First-principles data

compound & symmetry & system & functional & remark & result \\
\hline
La3ScY12 & No. 123 & - & HSE06 hybrid DFT & - & density of states within about 0.4 eV of the Fermi level 1.395 states/eV per atom \\
ScAlGe & I4/mmm & - & BEEF-vdW & - & density of states within about 0.4 eV of the Fermi level 0.405 states/eV per atom \\
C2TaZr & No. 156 & neutral antisite zirconium on the tantalum sublattice (site 1 of 3), 36-site supercell & HSE06 hybrid DFT & - & density of states within about 0.4 eV of the Fermi level 0.212 states/eV per atom \\
N5Zr4 & No. 12 & neutral missing zirconium atom (site 1 of 2), 27-site supercell & r²SCAN+SOC & - & density of states within about 0.4 eV of the Fermi level 0.355 states/eV per atom \\
Zr6FeAs2 & P-62m & Pb substituting for As, 1 in 6 & HSE06 hybrid DFT & - & density of states within about 0.4 eV of the Fermi level 0.681 states/eV per atom \\
Al3Hf12Zr & No. 123 & neutral antisite aluminum on the hafnium sublattice (site 2 of 5), 32-site supercell & AM05 & - & density of states within about 0.4 eV of the Fermi level 1.008 states/eV per atom \\
delta-AuSn & - & substitutional zirconium impurity at the tin site, sublattice concentration 1/16 & HISS & - & density of states within about 0.4 eV of the Fermi level 0.324 states/eV per atom \\
ordered In0.75Ga0.25Te & No. 65 & neutral missing indium atom (site 1 of 2), 32-site supercell & r2SCAN meta-GGA & - & density of states within about 0.4 eV of the Fermi level 0.365 states/eV per atom \\
InNi6Ta & No. 123 & neutral antisite indium on the tantalum sublattice, 32-site supercell & GGA-PBEsol & - & density of states within about 0.4 eV of the Fermi level 0.782 states/eV per atom \\
PtSe6Ta2 & No. 12 & - & optB88-vdW & - & density of states within about 0.4 eV of the Fermi level 0.175 states/eV per atom \\
In4N2PSb & No. 38 & substitutional tin impurity at the antimony site, sublattice concentration 1/4 & GGA-PBEsol & - & density of states within about 0.4 eV of the Fermi level 0.184 states/eV per atom \\
CGe6Si6Sn & No. 8 & substitutional arsenic impurity at the germanium site (site 6 of 6), sublattice concentration 1/18 & GGA-PBEsol & - & density of states within about 0.4 eV of the Fermi level 0.084 states/eV per atom \\
CuNi2Sn & No. 123 & neutral antisite copper on the tin sublattice, 32-site supercell & r²SCAN-L & - & density of states within about 0.4 eV of the Fermi level 0.495 states/eV per atom \\
In4SbSe3 & No. 139 & neutral antisite antimony on the selenium sublattice (site 2 of 2), 32-site supercell & r²SCAN+SOC & - & density of states within about 0.4 eV of the Fermi level 0.302 states/eV per atom \\
Nb2Pd9Zn & No. 123 & neutral antisite zinc on the niobium sublattice, 24-site supercell & HISS & doubtful: the average over energy may be far from the value at the Fermi level itself, and can even change the other way & density of states within about 0.4 eV of the Fermi level 0.243 states/eV per atom \\
CaLa3Pt2 & Pmc21 & - & HSE06 hybrid DFT & - & density of states within about 0.4 eV of the Fermi level 0.758 states/eV per atom \\
BaP2Pd4Sn & No. 123 & - & MS0 & - & density of states within about 0.4 eV of the Fermi level 0.545 states/eV per atom \\
YCu3P2 & P-1 & - & GGA-PBEsol & - & density of states within about 0.4 eV of the Fermi level 0.250 states/eV per atom \\
Ga8RhSc2 & No. 65 & substitutional hafnium impurity at the scandium site, sublattice concentration 1/6 & HISS & - & density of states within about 0.4 eV of the Fermi level 0.250 states/eV per atom \\
ordered Sn0.6Ge0.4Se2 & No. 164 & substitutional indium impurity at the tin site (site 2 of 2), sublattice concentration 1/9 & rVV10 & - & density of states within about 0.4 eV of the Fermi level 0.414 states/eV per atom \\
rock-salt zirconium(IV) carbide & - & substitutional boron impurity at the carbon site, sublattice concentration 1/16 & DFT-LDA & - & density of states within about 0.4 eV of the Fermi level 0.189 states/eV per atom \\
Co2B & I4/mcm & N substituting for B, 1 in 8 & r²SCAN+rVV10 & - & density of states within about 0.4 eV of the Fermi level 0.678 states/eV per atom; spin polarisation near the Fermi level -56.36 %; net spin moment of the cell 21.24 μB; largest spin moment on one atom 1.548 μB \\
BiCuPd14 & No. 38 & neutral missing palladium atom (site 3 of 7), 32-site supercell & r²SCAN+SOC & - & density of states within about 0.4 eV of the Fermi level 1.248 states/eV per atom \\
TaCoNiSi3 & R3m & Al substituting for Si (next to 3 Co and 1 Ni), 1 in 12 & GGA-PBEsol & - & density of states within about 0.4 eV of the Fermi level 0.234 states/eV per atom \\
GaHf4Si3Ta4 & No. 3 & - & r2SCAN meta-GGA & - & density of states within about 0.4 eV of the Fermi level 0.464 states/eV per atom; shear modulus (Hill average) 124.9 GPa; Young's modulus (Hill average) 303.7 GPa; energy of mixing from HfTaGa and HfTaSi in the Ima2 structure -3.148 meV/atom; Poisson's ratio (Hill average) 0.216; longitudinal speed of sound in a polycrystal 5.208 km/s \\
Cu3Ni8 & No. 12 & neutral antisite copper on the nickel sublattice (next to 2 Cu and 10 Ni), 33-site supercell & N12 & - & density of states within about 0.4 eV of the Fermi level 1.450 states/eV per atom; spin polarisation near the Fermi level -37.10 %; net spin moment of the cell 8.627 μB; largest spin moment on one atom 0.497 μB \\
AsBi2SbSc4 & No. 10 & neutral missing bismuth atom (site 2 of 2), 32-site supercell & BEEF-vdW & - & density of states within about 0.4 eV of the Fermi level 0.349 states/eV per atom \\
Sr3Ag9In2 & C2/m & - & r²SCAN+SOC & - & density of states within about 0.4 eV of the Fermi level 0.406 states/eV per atom \\
SrAg4Ge2 & P2/m & neutral Ge vacancy, 28-atom cell & r2SCAN meta-GGA & - & density of states within about 0.4 eV of the Fermi level 0.330 states/eV per atom \\
AuSbTe2 & No. 65 & substitutional iodine impurity at the tellurium site, sublattice concentration 1/16 & GGA-PBEsol & - & density of states within about 0.4 eV of the Fermi level 0.468 states/eV per atom \\
C3HfNb4 & No. 194 & substitutional nitrogen impurity at the carbon site (site 2 of 2), dopant: N, 16.7% & GGA-PBEsol & - & density of states within about 0.4 eV of the Fermi level 0.600 states/eV per atom \\
RhIr2Te6 & C2/m & Bi substituting for Te (next to 3 Ir), 2.78% Bi & r²SCAN+SOC & - & density of states within about 0.4 eV of the Fermi level 0.289 states/eV per atom \\